DFT results

CO2 adsorbed on fluorinated bixbyite Y2O3(111) with 3.1 bridging F per nm², adsorbed as the whole molecule, 0.52 per square nanometre by r²SCAN+rVV10 => Bader net charge on the adsorbed molecule or its fragments -0.33 e, vacuum-level change caused by the adsorbate 0.43 eV